| Formula | Symmetry | Theory | Elastic modulus C$_{13}$ [GPa] | Elastic modulus C$_{33}$ [GPa] | Elastic modulus C$_{44}$ [GPa] | Polycrystalline Poisson's ratio ν (Hill average) | Longitudinal sound speed in the polycrystalline material [km s⁻¹] | S-wave velocity of the polycrystalline material [km s⁻¹] |
|---|---|---|---|---|---|---|---|---|
| PbScIO$_{6}$ | #149 | HISS | 57.43 | 106.3 | 37.63 | 0.320 | 5.059 | 2.602 |
| TaAlPb$_{2}$O$_{6}$ | #148 | HSE06 | 111.9 | 349.6 | 90.79 | 0.278 | 5.718 | 3.172 |
| BaAsH | R3m | PBEsol | 22.16 | 42.61 | 24.82 | 0.270 | 3.455 | 1.940 |
| Hf$_{3}$Si$_{3}$N$_{8}$ | #166 | PBEsol | 151.7 | 476.8 | 84.65 | 0.324 | 6.719 | 3.431 |